Task: estimate the DFT-PBEsol result for cubic SnC2N4 [Pn-3m].
Answer: E_f 0.35 eV per atom

Task: estimate the DFT-r2SCAN result for monoclinic SnSiGe2C [Cm].
Answer: E_f 0.48 eV per atom

Task: estimate the r2SCAN+SOC result for monoclinic BiRhSr [P2_1/m].
Answer: E_f -0.58 eV per atom

Task: estimate the DFT-HSE06 result for monoclinic Pt2GeSi2 [P2_1/m] (remark: doubtful: it includes the strain energy of another functional's geometry).
Answer: E_f -0.51 eV per atom

Q: What does DFT-HSE06 give for cubic CaLi2Ge [Fm-3m] (remark: doubtful: it includes the strain energy of another functional's geometry)?
A: The E_f is -0.46 eV per atom.

Task: estimate the r2SCAN+rVV10 result for cubic MnKRbF6 [F-43m] (remark: doubtful: it includes the strain energy of another functional's geometry).
Answer: E_f -3.03 eV per atom

Q: What does DFT (LDA) give for trigonal Ga2LaGe2 [P-3m1] (remark: doubtful: it includes the strain energy of another functional's geometry)?
A: The E_f is -0.42 eV per atom.

Task: estimate the DFT-r2SCAN result for orthorhombic Pd4Zr3SbPAs2 [Fmm2].
Answer: E_f -0.81 eV per atom

Q: What does MACE-MPA-0 (machine-learned potential) give for orthorhombic PtPu2 [Pnma]?
A: The E_f is -0.65 eV per atom.

Q: What does SCAN+rVV10 give for hexagonal Sc2TeSe [P6_3/mmc] (remark: doubtful: it includes the strain energy of another functional's geometry)?
A: The E_f is -1.58 eV per atom.

Q: What does DFT-HSE06 give for tetragonal Rh4MnHf5 [P4/mmm] (remark: doubtful: it includes the strain energy of another functional's geometry)?
A: The E_f is -0.72 eV per atom.

Task: estimate the DFT-PBEsol result for tetragonal NiZnYGe2 [I-4m2].
Answer: E_f -0.62 eV per atom

Q: What does DFT-HSE06 give for RbMnO4 [Pnma]?
A: The E_f is -1.08 eV per atom.

Q: What does MS-PBEl give for monoclinic NbTa2Sc3C6 [C2/m] (remark: doubtful: it includes the strain energy of another functional's geometry)?
A: The E_f is -0.68 eV per atom.

Q: What does rVV10 give for a sheet of orthorhombic ReWSSe3 [Pmn2_1] (number of layers: 1)?
A: The E_f is -0.24 eV per atom.

Q: What does DFT-PBEsol give for orthorhombic Ir5Sc6Mg [Immm]?
A: The E_f is -0.86 eV per atom.